First-principles data

When the Zr3B4N (10-14) surface (#166) is calculated with r²SCAN, the electron work function is 3.64 eV.
We ran r²SCAN+rVV10 on the LaZnSb2 (110) surface (#14) and found that its electron work function is 4.11 eV.
We ran r²SCAN on the Y3Zn2Al2Si4 (10-14) surface (#194) and found that its electron work function is 3.51 eV.
When the HfTi2Mo (310) surface (#216) is calculated with GGA-PBEsol, the electron work function is 3.62 eV.
We ran r²SCAN+rVV10 on the MoTc (11-20) surface (#164) and found that its electron work function is 4.85 eV.
We ran r²SCAN on the BaCu2Zn9 (110) surface (#141) and found that its electron work function is 3.23 eV.
When the Cs8Pt (110) surface (#87) is calculated with r²SCAN, the electron work function is 1.89 eV.
When the Ti3Ge (010) surface (#63) is calculated with r²SCAN, the electron work function is 4.31 eV.
When the (101) surface of ZrNb7 (P4/mmm) is calculated with r²SCAN, the electron work function is 3.89 eV.
When the ReCuAl2 (111) surface (#123) is calculated with r²SCAN, the electron work function is 4.81 eV.
We ran GGA-PBEsol on the A15 Mo3Ge (221) surface and found that its electron work function is 4.26 eV.
When the Mg2AlB4O (01-18) surface (#164) is calculated with r²SCAN, the electron work function is 3.32 eV.
We ran r²SCAN on the Sc2GaSi (110) surface (#38) and found that its electron work function is 4.08 eV.
We ran r²SCAN on the CuPdAl2O4 (10-14) surface (#166) and found that its electron work function is 4.87 eV.
We ran r²SCAN on the LiGe (001) surface (#10) and found that its electron work function is 4.05 eV.
We ran r²SCAN on the Ni2BeSi2 (0001) surface (#164) (treated as non-magnetic) and found that its electron work function is 4.80 eV.
When the (11-20) surface of InSnBi (P63/mmc) is calculated with r²SCAN+rVV10, the electron work function is 4.00 eV.
We ran r²SCAN on the Ca2YC6 (131) surface (#12) and found that its electron work function is 2.76 eV.
We ran r²SCAN on the (010) surface of In2GeTe3 (Immm) and found that its electron work function is 4.35 eV.
We ran r²SCAN on the YNi2Si2 (103) surface (#139) (treated as non-magnetic) and found that its electron work function is 4.13 eV.
We ran GGA-PBEsol on the HfNb3C4 (01-13) surface (#164) and found that its electron work function is 3.81 eV.
When the Ba3Sc2Ir2O12 (100) surface (#224) is calculated with r²SCAN, the electron work function is 4.14 eV.
When the Ta4O (12-1) surface (#13) is calculated with GGA-PBEsol, the electron work function is 4.46 eV.
When the (001) surface of RhBe2 (I4/mmm) is calculated with r²SCAN, the electron work function is 4.04 eV.